{"compound": "Mg4ScSe5", "space_group": "I4/mmm", "system": "(110) surface, 10.8 Å film", "method": "PET-OMat-S (machine-learned potential)", "γ_surf [J/m2]": 0.29}